First-principles data

We ran HSE06 ΔSCF on r²SCAN geometries on a metal with a share of the trapped electrons at an O vacancy (charge 0) in amorphous InGaZnO4 of low density (5.24 g/cm³) (remark: not checked against measurements; a learned potential made the glass; some sites include a lasting rearrangement of the glass) and found that its In 3d XPS binding-energy shift from the element's average in the defect-free film (mean over 19 In-occupied sites) is -0.12 eV, its minimum In 3d core-level binding-energy shift over 19 In sites (relative to the In mean in the defect-free film) is -0.79 eV, its In 3d core-level binding energy shift relative to the In average in the defect-free film (maximum over 19 sites where the atom is In) is 0.80 eV, its 1σ spread of the In 3d core-level binding-energy shift over 19 sites where that atom is In is 0.41 eV, its mean shift in In 3d core-electron binding energy (ΔCEBE) across the 9 sites whose first coordination shell is 3 O, measured from the In average in the defect-free film is -0.08 eV and its mean shift in In 3d core-electron binding energy (ΔCEBE) across the 9 sites whose first coordination shell is 4 O, measured from the In average in the defect-free film is -0.26 eV.